In1 Rh1 Sc2 (space group P4/mmm, no. 123) was studied in r2SCAN meta-GGA, where its In 5p orbital occupancy per atom equals 2.5 and its band center ε_5p − E_F of occupied In states equals -2.66 eV.
Cl2 Mn1 O6 Rb2 V2 (space group Iba2, no. 45) was studied in r2SCAN+U, where its net spin moment equals 0.00 μB/atom.